Calculated properties

trigonal Pb2GeTe3(11-20) surface (P3m1, trigonal); RPBE (remark: relaxed again to a volume 10% larger than its try's); hydrogen adsorption energy calculated with the RPBE functional 0.82 eV
cubic silver(I) molybdate, neutral O vacancy, O-rich growth conditions; HSE06; E_form 3.22 eV
rhombohedral USc2Ni9 (R-3m, rhombohedral); r2SCAN; net magnetization 0.06 μB per atom
triclinic Mg7ZnAl8O8N8 (P1, triclinic); HSE06; computed bandgap energy 4.21 eV